Computed values

rhombohedral Lu2FeZnO6 [R-3] | MACE-MPA-0 (machine-learned potential) | lowest zone-center optical phonon frequency (negative if imaginary): 116.7 cm-1
Ta2NbS6 [Cm] | r2SCAN+D3(BJ) | mean interatomic distance between tantalum and its 6 nearest neighbouring atoms: 2.464 Å | mean interatomic distance between niobium and its 6 nearest neighbouring atoms: 2.476 Å
tetragonal Nb3Mo5 [P4mm] | PBEsol | Voigt–Reuss–Hill shear modulus: 96.63 GPa | isotropic Young's modulus in the Voigt–Reuss–Hill (VRH) scheme: 255.9 GPa | C11: 430.6 GPa | C12: 147.7 GPa | C13: 154.1 GPa | C33: 407.7 GPa
tetragonal Hf2Si [I4/mcm], uniaxial strain ε = -1% along [110] | PBEsol (remark: without LO-TO splitting) | top zone-centre optical mode: 353 cm-1
TiNiCuAl [F-43m], at 8 GPa | r2SCAN | lowest zone-center optical phonon frequency (negative if imaginary): 150.2 cm-1
rhombohedral Sr2RuGa [R3m] | rev-vdW-DF2 (remark: without LO-TO splitting) | top zone-centre optical mode: 233 cm-1
monoclinic NaLi2N9 [C2/m] | r2SCAN+D3(BJ) | E_form: -0.18 eV atom⁻¹
Ga2Al2N3As [Cm] | PET-OMat-S (machine-learned potential) | lowest zone-center optical phonon frequency (negative if imaginary): 111.7 cm-1